TiCo2Al, film, in (100) orientation,, ~9 Å thick, indexed on the ordered crystal's axes, outermost Al replaced by Ni by r2SCAN meta-GGA (remark: doubtful: the cells may be in different spin or electronic states, so their differences needn't come from the stated change) -> DOS within ~0.2 eV of EF 0.659 states/eV per atom
HfFe5 in F-43m by HSE06 hybrid DFT -> V/N 13.9 Å^3/atom
ZrNb2Mo2, film, in (001) orientation,, ~9 Å thick, indexed on the ordered crystal's axes, outermost Mo replaced by Ta by HSEsol -> DOS within ~0.2 eV of EF 0.941 states/eV per atom
Ti4WIn3 in P4/mmm, neutral W_In defect (13-fold site), relative to the pure elements, supercell of 32 atoms by rev-vdW-DF2 (remark: doubtful: it includes the strain energy of another functional's geometry) -> E_f 0.29 eV
PtAu7 in Fm-3m, neutral Au_i defect, 32-atom supercell by HSE06 hybrid DFT -> DOS within ~0.4 eV of EF 0.214 states/eV per atom
HfCuZn in P31m by DFT-LDA -> DOS within ~0.4 eV of EF 0.652 states/eV per atom
wurtzite-stannite Ag2ZnSiS4 by HSE06 hybrid DFT -> theoretical minimum vertical band gap 2.510 eV [expt.: Ag2ZnSiS4 (monoclinic, Pc): band gap 3.28 eV (direct)]
MnFeSn4 in I422, (100) surface, 9.7 Å film by HISS -> total magnetic moment per atom 1.08 μ_B/atom
RhCoAl2(110) surface in Fm-3m, film thickness 12.3 Å by r2SCAN meta-GGA -> DOS within ~0.2 eV of EF 0.405 states/eV per atom
AgTaS3 in Cmcm, Pt_Ag defect, 1/6 substitution by r2SCAN meta-GGA -> substitutional energy 1.13 eV
VTa2Si2 in P4/mbm by r2SCAN meta-GGA -> DOS within ~0.4 eV of EF 0.572 states/eV per atom
NiV2Se6 in C2/m, two-dimensional structure, thickness 1 layer by HSE06+D3(BJ) -> work function φ 5.28 eV
chalcopyrite AgGaS2 in I-42d, Sb substituting for Ga, 1 in 8 by r2SCAN meta-GGA -> theoretical largest Eg near the Fermi energy 1.192 eV, theoretical occupied-unoccupied gap 1.192 eV [expt.: undoped AgGaS2 (I-42d): band gap 2.7 eV (300 K, thermal gap)]
NbCo2 in Fd-3m, Cr substituting for Nb, 1 in 8 by HSEsol (remark: doubtful) -> net spin magnetization integrated over the cell 38.45 μB
Mg3Sc2Au2Zn in P-4m2, Ni_Zn defect, 1/4 substitution by MS-B86bl -> DOS within ~0.4 eV of EF 0.489 states/eV per atom
FeNiZn2 in P4/mmm by PET-OMat-S (machine-learned potential) -> formation energy per atom -0.11 eV/atom
CaTi2Ir2 in I4/mmm by BLYP -> DOS within ~0.2 eV of EF 0.843 states/eV per atom
InGa3Al2N6 in Pmm2 by HSE06 hybrid DFT (remark: doubtful: it includes the strain energy of another functional's geometry) -> formation energy per atom -0.72 eV/atom
Al2O3 in Cm, neutral V_O defect (2-fold site), O-rich environment, 30 atoms per supercell by PBEsol+D3(BJ) (remark: doubtful: it includes the strain energy of another functional's geometry) -> E_f 5.55 eV
AgCd2AlO4(100) surface in I-42m, film thickness 5.1 Å by HSE06 hybrid DFT -> theoretical Eg 2.07 eV
Hf2RuAl3 in P63/mmc by vdW-DF-cx -> DOS within ~0.4 eV of EF 0.759 states/eV per atom
Cs2Ga2P2O in C2/m by SevenNet-l3i5 (machine-learned potential) -> GH 10.69 GPa, polycrystalline Young's modulus (Hill) 27.08 GPa, maximum phonon frequency at Γ (simulation cell) 528.6 cm-1, VRH Poisson's ratio 0.266, speed of sound (longitudinal, polycrystalline) 2.794 km/s, aggregate shear-wave velocity VS 1.577 km/s
TaAuAg, (110) film, about 8 Å thick, with Mg for the outermost Ag by GGA-PBEsol -> mean nearest-neighbour distance 2.780 Å, height difference Δz between the highest and lowest atoms 6.384 Å, distance from a substituted site to the nearest host atom in the film 2.773 Å
RhPt6Au in P4/mmm, Hg substituting for Au, 1 in 4 by r2SCAN meta-GGA -> a 3.965 Å, lattice constant c 7.876 Å, average nearest-neighbor distance at the 12-coordinate dopant site 2.839 Å, atomic volume change ΔΩ/Ω0 0.498 %
W2NiB2 in Immm, (010) surface, 4.5 Å film by HSE12s (remark: doubtful) -> theoretical Eg 0.44 eV
Mg2Zr2Zn, film, in (001) orientation,, ~10 Å thick, indexed on the ordered crystal's axes, outermost Mg replaced by Hg by HSE06 hybrid DFT -> work function φ 3.86 eV
In2GaAl3Sb6 in Pm, Si_Sb defect (site 4 of 6), 1/24 substitution by DFT-LDA (remark: doubtful: it includes the strain energy of another functional's geometry) -> substitutional energy 0.94 eV
wurtzite ZnS in P63mc, Ta substituting for Zn, 1 in 18 by r2SCAN meta-GGA (remark: doubtful: the moment doesn't fit the electron count, so bands are partly filled on this k-mesh) -> net spin magnetization integrated over the cell 2.75 μB, largest single-site spin moment (m_max) 1.340 μB
TlAt(001) surface in Fm-3m, film thickness 3.5 Å by HSE06 hybrid DFT -> ionization potential 5.50 eV
YCuSi(11-20) surface in P-6m2, film thickness 16.3 Å by r2SCAN meta-GGA -> specific surface energy 1.70 J/m²
CaMnRhP2(100) surface in I-4m2, film thickness 7.9 Å by GGA-PBEsol (remark: doubtful) -> specific surface energy 1.74 J/m²
Zr4RuRh in P4/mmm by HSE06 hybrid DFT (remark: doubtful: it includes the strain energy of another functional's geometry) -> formation energy per atom -0.61 eV/atom